Simulation summary

Zr6Co6Li2Ni [Immm] | SOGGA (remark: doubtful: it includes the strain energy of another functional's geometry) | ΔE_mix vs. Immm Zr2Co2Li and Immm Zr2Co2Ni: -1.391 meV atom⁻¹